Relaxed structures from a DFT study of Ta substituting for Co at the coincidence interface of Si-terminated CoSi2(111) with two sheets of graphene

They can include metastable forms and reference structures, such as a clean host or a free molecule. Learned potentials proposed many of the starting structures, and made any amorphous part.

A slab (C84Co35Si72Ta), relaxed in r2SCAN+rVV10 with the first 69 atoms held:
192
Lattice="5.6295 9.7506 0 -11.259 0 0 0 0 30.24" pbc="T T F"
C -9.938 0.454 9.83
C -2.432 0.453 9.834
C -4.844 0.918 9.834
C -1.091 0.918 9.83
C -7.257 1.382 9.833
C -3.504 1.382 9.837
C -9.669 1.847 9.827
C -5.916 1.847 9.832
C -8.33 2.31 9.832
C -0.823 2.311 9.827
C -3.235 2.775 9.834
C 0.517 2.775 9.83
C -5.648 3.239 9.827
C -1.894 3.239 9.832
C -8.061 3.704 9.834
C -4.308 3.704 9.83
C -6.72 4.168 9.83
C 0.786 4.169 9.834
C -1.627 4.632 9.833
C 2.126 4.632 9.837
C -4.04 5.097 9.827
C -0.287 5.098 9.832
C -6.452 5.561 9.827
C -2.7 5.56 9.832
C -5.112 6.025 9.83
C 2.394 6.025 9.834
C -0.019 6.489 9.827
C 3.735 6.489 9.832
C -2.432 6.954 9.834
C 1.321 6.954 9.83
C -4.844 7.419 9.834
C -1.091 7.419 9.83
C -3.504 7.883 9.837
C 4.002 7.883 9.833
C -5.916 8.348 9.832
C 1.59 8.347 9.827
C -0.823 8.812 9.827
C 2.929 8.811 9.832
C -3.236 9.276 9.834
C 0.517 9.275 9.83
C -1.895 9.74 9.832
C 5.611 9.74 9.827
Si -9.134 0.296 13.237
Si -5.378 0.299 13.237
Si -1.629 0.3 13.237
Si -3.504 3.547 13.237
Si 0.252 3.55 13.237
Si -7.258 3.551 13.237
Si -5.378 6.8 13.237
Si -1.629 6.801 13.237
Si 2.125 6.797 13.237
Co -9.133 2.464 13.892
Co -5.382 2.466 13.892
Co -1.626 2.467 13.892
Co -7.255 5.717 13.892
Co -3.503 5.714 13.892
Co 0.248 5.716 13.892
Co -5.382 8.966 13.892
Co -1.626 8.968 13.892
Co 2.126 8.964 13.892
Si -7.257 1.382 14.658
Si -3.504 1.382 14.655
Si 0.249 1.382 14.657
Si -5.38 4.632 14.657
Si -1.627 4.632 14.658
Si 2.126 4.632 14.655
Si -3.504 7.883 14.655
Si 0.249 7.883 14.657
Si 4.002 7.883 14.658
C -6.277 0.35 6.454
C -2.524 0.35 6.454
C -8.689 0.814 6.454
C -4.936 0.814 6.454
C -7.349 1.278 6.454
C 0.157 1.279 6.453
C -9.762 1.743 6.454
C -2.256 1.743 6.454
C -4.668 2.207 6.454
C -0.915 2.207 6.454
C -7.081 2.672 6.454
C -3.328 2.671 6.454
C -5.741 3.136 6.454
C 1.765 3.136 6.454
C -8.153 3.6 6.454
C -0.647 3.6 6.454
C -3.06 4.064 6.454
C 0.693 4.064 6.454
C -5.472 4.529 6.453
C -1.719 4.529 6.454
C -7.885 4.993 6.454
C -4.132 4.993 6.454
C -6.545 5.457 6.454
C 0.961 5.457 6.454
C -1.451 5.922 6.454
C 2.302 5.922 6.454
C -3.864 6.386 6.454
C -0.111 6.386 6.454
C -6.277 6.85 6.454
C -2.524 6.85 6.454
C -4.936 7.314 6.454
C 2.57 7.315 6.454
C 0.157 7.779 6.453
C 3.91 7.779 6.454
C -2.256 8.243 6.454
C 1.497 8.243 6.454
C -4.668 8.708 6.453
C -0.915 8.707 6.454
C -3.328 9.172 6.454
C 4.178 9.172 6.454
C 1.765 9.636 6.454
C 5.519 9.636 6.454
Si -9.135 2.467 16.18
Si -5.387 2.468 16.183
Si -1.618 2.471 16.179
Si -7.257 5.718 16.179
Si -3.503 5.719 16.17
Si 0.253 5.715 16.18
Si -5.383 8.968 16.164
Si -1.629 8.964 16.17
Si 2.126 8.956 16.18
Co -3.499 1.379 16.945
Co -3.508 7.886 16.937
Co -7.266 1.376 16.973
Co 0.254 1.378 16.966
Co -5.38 4.642 16.969
Co -1.626 4.642 16.966
Co 2.128 4.633 16.958
Co 0.241 7.88 16.966
Co 4.008 7.882 16.965
Si -9.135 0.313 17.75
Si -5.373 0.303 17.689
Si -1.632 0.301 17.702
Si -7.258 3.549 17.71
Si -3.502 3.542 17.689
Si 0.252 3.549 17.709
Si -5.394 6.791 17.744
Si -1.617 6.795 17.74
Si 2.127 6.799 17.708
Si -3.507 7.876 19.107
Si -3.494 1.371 19.244
Si 0.27 1.394 19.25
Si 3.995 7.848 19.248
Si -7.274 1.391 19.267
Si -5.401 4.631 19.262
Si -1.605 4.636 19.257
Si 2.129 4.624 19.257
Si 0.252 7.854 19.257
Co -5.355 0.301 19.987
Co -1.639 0.299 20.009
Co -7.264 3.547 20.026
Co -3.497 3.517 19.987
Co 0.256 3.547 20.023
Co 2.123 6.785 20.023
Co -9.136 0.279 20.103
Co -5.372 6.797 20.095
Co -1.658 6.811 20.09
Si -5.524 9.036 20.733
Si -9.127 2.474 20.813
Si -5.377 2.457 20.77
Si -1.627 2.463 20.779
Si -3.511 5.531 20.776
Si -7.268 5.697 20.811
Si 0.267 5.699 20.79
Si 2.121 8.957 20.778
Si -1.473 9.053 20.78
Ta -3.515 7.885 21.643
Si -5.36 0.285 22.331
Si -1.586 0.268 22.343
Si -7.266 3.55 22.329
Si -3.486 3.531 22.33
Si 0.273 3.552 22.317
Si 2.128 6.769 22.317
Si -1.449 6.692 22.391
Si -9.126 0.445 22.493
Si -5.513 6.713 22.481
Co -1.622 2.418 23.076
Co -9.118 2.481 23.147
Co -5.37 2.455 23.051
Co -7.269 5.688 23.146
Co 0.295 5.682 23.12
Co 2.162 8.976 23.075
Co -3.491 5.718 23.171
Co -1.622 8.944 23.176
Si -3.525 1.388 23.707
Si -7.182 1.408 23.769
Si 0.236 1.519 23.794
Si -5.372 4.548 23.767
Si -1.602 4.56 23.759
Si 2.141 4.618 23.818
Si 3.874 7.821 23.788
Si 0.322 7.887 23.762
Si -2.911 7.535 24.334

A slab (C84Co36Si72), relaxed in r2SCAN+rVV10 with the first 69 atoms held:
192
Lattice="5.6295 9.7506 0 -11.259 0 0 0 0 30.24" pbc="T T F"
C -9.938 0.454 9.83
C -2.432 0.453 9.834
C -4.844 0.918 9.834
C -1.091 0.918 9.83
C -7.257 1.382 9.833
C -3.504 1.382 9.837
C -9.669 1.847 9.827
C -5.916 1.847 9.832
C -8.33 2.31 9.832
C -0.823 2.311 9.827
C -3.235 2.775 9.834
C 0.517 2.775 9.83
C -5.648 3.239 9.827
C -1.894 3.239 9.832
C -8.061 3.704 9.834
C -4.308 3.704 9.83
C -6.72 4.168 9.83
C 0.786 4.169 9.834
C -1.627 4.632 9.833
C 2.126 4.632 9.837
C -4.04 5.097 9.827
C -0.287 5.098 9.832
C -6.452 5.561 9.827
C -2.7 5.56 9.832
C -5.112 6.025 9.83
C 2.394 6.025 9.834
C -0.019 6.489 9.827
C 3.735 6.489 9.832
C -2.432 6.954 9.834
C 1.321 6.954 9.83
C -4.844 7.419 9.834
C -1.091 7.419 9.83
C -3.504 7.883 9.837
C 4.002 7.883 9.833
C -5.916 8.348 9.832
C 1.59 8.347 9.827
C -0.823 8.812 9.827
C 2.929 8.811 9.832
C -3.236 9.276 9.834
C 0.517 9.275 9.83
C -1.895 9.74 9.832
C 5.611 9.74 9.827
Si -9.134 0.296 13.237
Si -5.378 0.299 13.237
Si -1.629 0.3 13.237
Si -3.504 3.547 13.237
Si 0.252 3.55 13.237
Si -7.258 3.551 13.237
Si -5.378 6.8 13.237
Si -1.629 6.801 13.237
Si 2.125 6.797 13.237
Co -9.133 2.464 13.892
Co -5.382 2.466 13.892
Co -1.626 2.467 13.892
Co -7.255 5.717 13.892
Co -3.503 5.714 13.892
Co 0.248 5.716 13.892
Co -5.382 8.966 13.892
Co -1.626 8.968 13.892
Co 2.126 8.964 13.892
Si -7.257 1.382 14.658
Si -3.504 1.382 14.655
Si 0.249 1.382 14.657
Si -5.38 4.632 14.657
Si -1.627 4.632 14.658
Si 2.126 4.632 14.655
Si -3.504 7.883 14.655
Si 0.249 7.883 14.657
Si 4.002 7.883 14.658
C -6.285 0.457 6.459
C -2.532 0.457 6.459
C -8.698 0.921 6.459
C -4.945 0.921 6.459
C -7.358 1.385 6.459
C 0.149 1.385 6.459
C -9.77 1.85 6.459
C -2.264 1.85 6.459
C -4.677 2.314 6.459
C -0.924 2.314 6.459
C -7.089 2.778 6.459
C -3.337 2.778 6.459
C -5.749 3.243 6.459
C 1.757 3.243 6.459
C -8.162 3.707 6.459
C -0.656 3.707 6.459
C -3.068 4.171 6.459
C 0.684 4.171 6.459
C -5.481 4.636 6.459
C -1.728 4.636 6.459
C -7.894 5.1 6.459
C -4.141 5.1 6.459
C -6.553 5.564 6.459
C 0.953 5.564 6.459
C -1.46 6.029 6.459
C 2.293 6.029 6.459
C -3.873 6.493 6.459
C -0.12 6.493 6.459
C -6.285 6.957 6.459
C -2.532 6.957 6.459
C -4.945 7.421 6.459
C 2.561 7.422 6.459
C 0.149 7.886 6.459
C 3.901 7.886 6.459
C -2.264 8.35 6.459
C 1.489 8.35 6.459
C -4.677 8.814 6.459
C -0.924 8.814 6.459
C -3.337 9.279 6.459
C 4.17 9.279 6.459
C 1.757 9.743 6.459
C 5.51 9.743 6.459
Si -9.137 2.464 16.175
Si -5.384 2.465 16.182
Si -1.619 2.467 16.179
Si -7.257 5.718 16.174
Si -3.504 5.713 16.177
Si 0.25 5.715 16.174
Si -5.385 8.968 16.175
Si -1.628 8.965 16.177
Si 2.127 8.956 16.179
Co -3.505 7.882 16.928
Co -7.268 1.378 16.967
Co -3.497 1.377 16.952
Co 0.253 1.379 16.965
Co -5.383 4.641 16.965
Co -1.624 4.638 16.962
Co 2.127 4.632 16.957
Co 0.243 7.876 16.962
Co 4.006 7.879 16.965
Si -9.137 0.3 17.719
Si -5.38 0.298 17.682
Si -1.626 0.297 17.715
Si -7.257 3.548 17.692
Si -3.502 3.547 17.682
Si 0.254 3.55 17.692
Si -5.386 6.797 17.719
Si -1.626 6.796 17.711
Si 2.125 6.795 17.691
Si -3.481 1.358 19.248
Si 0.256 1.379 19.25
Si -3.512 7.877 19.15
Si -7.276 1.373 19.264
Si -5.392 4.636 19.263
Si -1.625 4.633 19.257
Si 2.119 4.624 19.251
Si 0.24 7.863 19.257
Si 3.999 7.859 19.251
Co -5.36 0.3 19.976
Co -1.622 0.284 20.035
Co -7.269 3.544 19.995
Co -3.506 3.513 19.975
Co 0.248 3.544 19.999
Co 2.119 6.785 19.999
Co -9.151 0.235 20.062
Co -5.343 6.827 20.062
Co -1.689 6.823 20.051
Si -3.51 5.609 20.743
Si -5.444 8.99 20.737
Si -1.549 9.007 20.742
Si -9.134 2.454 20.769
Si -5.386 2.457 20.753
Si -1.635 2.463 20.768
Si -7.257 5.705 20.768
Si 0.238 5.71 20.765
Si 2.114 8.956 20.768
Co -3.562 7.904 21.561
Si -5.386 0.279 22.293
Si -1.573 0.255 22.341
Si -3.5 3.544 22.292
Si 0.252 3.543 22.297
Si -7.28 3.55 22.296
Si -1.548 6.742 22.343
Si 2.121 6.782 22.296
Si -9.154 0.34 22.352
Si -5.437 6.779 22.354
Co -5.384 2.455 23.037
Co -3.522 5.763 23.022
Co -1.689 8.941 23.022
Co -9.138 2.431 23.083
Co -1.642 2.427 23.06
Co -7.242 5.718 23.08
Co 0.277 5.687 23.06
Co 2.139 8.978 23.059
Si -7.214 1.379 23.683
Si -3.54 1.39 23.671
Si 0.225 1.461 23.728
Si -5.367 4.579 23.682
Si -1.639 4.604 23.693
Si 2.148 4.606 23.735
Si 3.916 7.848 23.724
Si 0.257 7.887 23.694
Si -3.262 7.73 24.019
